Computed values

According to PBEsol (partly with r²SCAN force constants) + T-matrix and Boltzmann transport, S on C's site in 3C-SiC (F-43m) (charge +1, 1 unpaired electron, no free-carrier scattering, 1e20 defects/cm³, 300 K, relaxation-time approximation) (remark: the same calculation in r2SCAN missed its lab check on dopants that give free carriers; the defect's scattering is probably a little low; leaves out scattering by the defect's spin or reorientation; may not be converged in the phonon mesh) has a cut-off frequency below which phonon modes account for 50% of the lattice heat conduction of 3.6 THz and a phonon mean free path at 50% cumulative thermal conductivity of 1000 nm.

According to PBEsol (partly with r²SCAN force constants) + T-matrix and Boltzmann transport, a substitutional Ce impurity at the In site in rhombohedral ZnInGaO₄ (R3m, rhombohedral) (ordered model, q = +1, n_def = 1×10²⁰ cm⁻³, T = 300 K, BTE-RTA without phonon-carrier scattering) (remark: the same calculation in r2SCAN missed its lab check on dopants that give free carriers; the defect's scattering is probably a little low; the real, disordered material conducts heat much less well) has a cut-off frequency below which phonon modes account for 50% of the lattice heat conduction of 1.6 THz and a phonon mean free path at 50% cumulative thermal conductivity of 190 nm.

According to r²SCAN + T-matrix and Boltzmann transport, Cl on As's site in cubic BAs (F-43m) (charge +2, no free-carrier scattering, 1e20 defects/cm³, 300 K, relaxation-time approximation) (remark: this method missed its lab check on dopants that give free carriers; rough, as an atom is too loosely held to be harmonic) has a cut-off frequency below which phonon modes account for 50% of the lattice heat conduction of 4.9 THz and a phonon mean free path at 50% cumulative thermal conductivity of 70 nm.

According to r²SCAN + T-matrix and Boltzmann transport, a Si interstitial in monoclinic Ga₂O₃ (BTE-RTA, T = 300 K, q = +4, n_def = 1e20 cm⁻³, carrier-phonon scattering not included) (remark: this method missed its lab check on dopants that give free carriers; the defect's scattering is probably a little low; rough, as a distortion around the defect is nearly unstable) has a cut-off frequency below which phonon modes account for 50% of the lattice heat conduction of 2.1 THz and a phonon mean free path at 50% cumulative thermal conductivity of 35 nm.

At the r²SCAN + T-matrix and Boltzmann transport level, B on O's site in bixbyite In2O3 (Ia-3) (charge +5, B relaxed off the site, like an interstitial beside a vacancy, no free-carrier scattering, 1e20 defects/cm³, 300 K, relaxation-time approximation) (remark: this method missed its lab check on dopants that give free carriers; the defect's scattering is probably a little low) shows a cut-off frequency below which phonon modes account for 50% of the lattice heat conduction of 1.2 THz and a phonon mean free path at 50% cumulative thermal conductivity of 160 nm.

According to r²SCAN + T-matrix and Boltzmann transport, a substitutional N impurity at the Te site in zinc-blende ZnTe (BTE-RTA, T = 300 K, q = -1, n_def = 1e20 cm⁻³, carrier-phonon scattering not included) (remark: this method missed its lab check on dopants that give free carriers; the defect's scattering is probably a little low) has a cut-off frequency below which phonon modes account for 50% of the lattice heat conduction of 0.90 THz and a phonon mean free path at 50% cumulative thermal conductivity of 390 nm.

At the PBEsol (partly with r²SCAN force constants) + T-matrix and Boltzmann transport level, a Co interstitial in Ge-I (300 K, defect conc. 1E20/cm3, q = +1, 2 unpaired e⁻, relaxation-time approx., excl. free-carrier scattering) (remark: the same calculation in r2SCAN missed its lab check on dopants that give free carriers; leaves out scattering by the defect's spin or reorientation; the host's gap nearly or wholly closes in this functional; sensitive to a small gap between the defect's levels) shows a cut-off frequency below which phonon modes account for 50% of the lattice heat conduction of 0.94 THz and a phonon mean free path at 50% cumulative thermal conductivity of 780 nm.

According to PBEsol (partly with r²SCAN force constants) + T-matrix and Boltzmann transport, C on Se's site in zinc-blende ZnSe (F-43m) (charge -2, no free-carrier scattering, 1e20 defects/cm³, 300 K, relaxation-time approximation) (remark: the same calculation in r2SCAN missed its lab check on dopants that give free carriers; the defect's scattering is probably a little low) has a cut-off frequency below which phonon modes account for 50% of the lattice heat conduction of 1.1 THz and a phonon mean free path at 50% cumulative thermal conductivity of 200 nm.